HSE06@PBE predicts that an ultrathin sheet of germanium telluride has a calculated band-gap energy of 0.9 eV.
GGA-PBEsol gives ScAlN2 [P4/mmm] a calculated band-gap energy of 0.6 eV.